- TiIrCoSi (F4̄3m, cubic), Mg dopant on a Ti site, doped with 25% magnesium: DFT (r2SCAN) (remark: not the ground state) a-axis lattice constant 5.923 angstrom, avg. dopant–NN distance (8 neighbors) 2.603 angstrom, relative change in volume per atom -0.521 %
- La₂RhAl₄Ge₂ (C2/m, monoclinic): DFT (r2SCAN) a-axis lattice constant 6.088 angstrom, length of lattice vector b 6.088 angstrom, unit-cell parameter c 10.59 angstrom
- WMo₃S₆Te₂ (P3m1, trigonal), Fe dopant on a Mo site (site 3 of 3), doped with 16.7% iron: r2SCAN+rVV10 a-axis lattice constant 3.262 angstrom, unit-cell parameter c 25.60 angstrom, avg. dopant–NN distance (6 neighbors) 2.317 angstrom, relative change in volume per atom -0.775 %
- AuAg₂Sn (I4̄m2, tetragonal), Pt dopant on an Ag site (site 1 of 2), 1 out of 16: DFT (r2SCAN) a-axis lattice constant 4.376 angstrom, unit-cell parameter c 7.878 angstrom, avg. dopant–NN distance (12 neighbors) 2.970 angstrom, relative change in volume per atom -0.295 %
- Sn₂STe (Pmc2₁, orthorhombic): DFT (r2SCAN) a-axis lattice constant 4.174 angstrom, length of lattice vector b 4.876 angstrom, unit-cell parameter c 11.79 angstrom
- InNbO₄ (P2/c, monoclinic), P dopant on an O site (next to 1 Nb), 1 out of 16: hybrid DFT (HSE06) a-axis lattice constant 4.944 angstrom, length of lattice vector b 6.192 angstrom, unit-cell parameter c 5.166 angstrom, mean distance between the dopant and the closest atom 2.401 angstrom, relative change in volume per atom 9.217 %
- Ga₈NP₇ (R3, rhombohedral): DFT (r2SCAN) a-axis lattice constant 9.238 angstrom, unit-cell parameter c 11.40 angstrom
- TaPdCu₄ (F4̄3m, cubic), Ag dopant on a Pd site, 1 out of 4: DFT (r2SCAN) a-axis lattice constant 6.763 angstrom, avg. dopant–NN distance (16 neighbors) 2.853 angstrom, relative change in volume per atom 0.791 %
- Ti₅Sn₄ (P6₃/mcm, hexagonal): DFT (r2SCAN) a-axis lattice constant 8.357 angstrom, unit-cell parameter c 5.654 angstrom
- Ru₃ZnSi₂ (P4/mmm, tetragonal): DFT (r2SCAN) a-axis lattice constant 2.917 angstrom, unit-cell parameter c 8.983 angstrom, ρ 9.227 g cm⁻³, mean nearest-neighbour distance 2.497 angstrom, shortest interatomic distance 2.442 angstrom
- KAuCl₂ (P6₃/mmc, hexagonal): DFT (r2SCAN) a-axis lattice constant 4.869 angstrom, unit-cell parameter c 14.63 angstrom, ρ 3.395 g cm⁻³, mean nearest-neighbour distance 2.487 angstrom, shortest interatomic distance 2.271 angstrom
- YAlO₃ (Pnma, orthorhombic), Co dopant on an Al site, 1 out of 8: hybrid DFT (HSE06) a-axis lattice constant 5.375 angstrom, length of lattice vector b 7.356 angstrom, unit-cell parameter c 5.183 angstrom, avg. dopant–NN distance (6 neighbors) 1.975 angstrom, relative change in volume per atom 1.160 %
- Cs2TaCl4I2 (I4/mmm): DFT (r2SCAN) a-axis lattice constant 7.858 angstrom, unit-cell parameter c 10.45 angstrom, ρ 4.334 g cm⁻³, mean nearest-neighbour distance 2.812 angstrom, mean nearest-neighbour (NN) separation for chlorine 2.406 angstrom
- HfZrPd₄In₂ (P6̄m2, hexagonal): DFT (r2SCAN) a-axis lattice constant 4.485 angstrom, unit-cell parameter c 8.474 angstrom
- MgAg6Bi (P-6m2), Cd substituting for Mg, 1 in 6: DFT (r2SCAN) a-axis lattice constant 6.077 angstrom, unit-cell parameter c 4.798 angstrom, avg. dopant–NN distance (12 neighbors) 3.015 angstrom, relative change in volume per atom 0.069 %
- CdZnSeTe (I212121), Sb substituting for Se (site 2 of 2), 1 in 8: DFT (r2SCAN) a-axis lattice constant 6.073 angstrom, length of lattice vector b 6.061 angstrom, unit-cell parameter c 25.11 angstrom, avg. dopant–NN distance (4 neighbors) 2.687 angstrom, relative change in volume per atom 1.050 %